DFT results

## ordered GaSe0.5S0.5, two-dimensional structure
HSE06@PBE results
remark: doubtful
ionization potential: 6.65 eV

## Hf3TiSSe7, two-dimensional structure
BLYP results
ionization potential: 5.12 eV

## molybdenum disulphide, two-dimensional structure, isotropic in-plane strain of +2.4%
WC results
ionization potential: 5.84 eV

## InGaSSe, two-dimensional structure, isotropic in-plane strain of +1.5%
r2SCAN+D4 results
remark: doubtful
ionization potential: 6.28 eV

## indium monoselenide, two-dimensional structure, ε_yy = +2.4%, other strain components zero, y in-plane and ⊥ shortest lattice vector
DFT (PBEsol) results
ionization potential: 5.92 eV

## stannous sulfate, two-dimensional structure
revPBE results
ionization potential: 7.88 eV

## ordered Bi2S1.5Te1.5, two-dimensional structure, isotropic in-plane strain of +2.4%
PBE+D3(BJ) results
ionization potential: 5.64 eV

## MoSeTe, sheet, +2.4% biaxial strain in its plane
AM05 results
remark: doubtful
ionization potential: 5.57 eV

## ordered W0.5Mo0.5O3, two-dimensional structure, -1.2% uniaxial strain along the shortest lattice vector
DFT (PBE) results
remark: doubtful
ionization potential: 8.19 eV

## ordered W0.5Mo0.5Se2, two-dimensional structure, isotropic in-plane strain of +4.5%
HSE06@PBE results
ionization potential: 5.47 eV

## As6SSe4Te4, two-dimensional structure, at the lattice parameters of Sb6SSe4Te4
DFT-LDA results
remark: doubtful: a control may not isolate what it is meant to, or may not be quite as described
ionization potential: 5.65 eV

## ordered MoS1.5Se0.5, two-dimensional structure, isotropic in-plane strain of -1.2%
r2SCAN meta-GGA results
remark: doubtful
ionization potential: 6.14 eV

## Sb2Te3, sheet
DFT (PBEsol) results
ionization potential: 4.87 eV

## gallium telluride, two-dimensional structure
DFT (PBE) results
ionization potential: 5.30 eV

## CuTeMoO6, two-dimensional structure
r2SCAN meta-GGA results
ionization potential: 7.74 eV

## Sc2Se2Te, two-dimensional structure, at the lattice parameters of Ga2Se2Te
r2SCAN meta-GGA results
ionization potential: 5.40 eV